DFT results

formula  symmetry  case  theory  result
RbIn2BiI6  R3  -  HISS  bulk modulus 10 GPa
B2AsN  P-4m2  at p = 4 GPa  B3PW91  volume 9.3 Å³ per atom